DFT results

* CaSn2Se3 in Immm: HSE06 calculated band gap Eg 0.83 eV
* Nb2S5 in P21/m: r2SCAN+D3(BJ) calculated band gap Eg 0.73 eV